Simulation summary

[r2SCAN linear response, Monte Carlo] Al2Cu3Nd4Ca4O16 (I4/mmm): linear-response Néel temperature TN = 294 K
[r2SCAN linear response, Monte Carlo] GeTcO4 (C2/m), transition: Néel: linear-response Néel temperature TN = 79 K
[r2SCAN linear response, Monte Carlo] Cr2Si5O12 (C2): linear-response Néel temperature TN = 212 K
[r2SCAN linear response, Monte Carlo] La3Cu2O7 (lanthanum copper oxide) (Cmcm): linear-response Néel temperature TN = 467 K